DFT results

NiCo3Se4 [P-43m] by r2SCAN meta-GGA => electron occupation of the 3d subshell per nickel atom 8.8, DOS-weighted average of E − EF over occupied Ni 3d states -2.11 eV, electron occupation of the 3d subshell per cobalt atom 7.6, DOS-weighted average of E − EF over occupied Co 3d states -2.74 eV, electron occupation of the 4p subshell per selenium atom 4.6, DOS-weighted average of E − EF over occupied Se 4p states -3.93 eV
zirconium iron nickel silicide (ZrFeNiSi2) [I-4m2] by r2SCAN meta-GGA => electron occupation of the 3p subshell per silicon atom 3.1, DOS-weighted average of E − EF over occupied Si 3p states -4.08 eV
rubidium potassium aluminum arsenide (Rb2KAlAs2) [Ibam] by r2SCAN+rVV10 => electron occupation of the 4p subshell per rubidium atom 6.0, mean energy of the filled rubidium 4p states measured from the valence band edge -12.21 eV, electron occupation of the 3p subshell per potassium atom 6.0, mean energy of the filled potassium 3p states measured from the valence band edge -14.78 eV, electron occupation of the 3p subshell per aluminum atom 1.9, electron occupation of the 4s subshell per arsenic atom 1.6
Sn2OClF [Cmme] by r2SCAN meta-GGA => electron occupation of the 3p subshell per chlorine atom 5.5, mean energy of the filled chlorine 3p states measured from the valence band edge -2.46 eV, electron occupation of the 2p subshell per fluorine atom 5.6, mean energy of the filled fluorine 2p states measured from the valence band edge -4.96 eV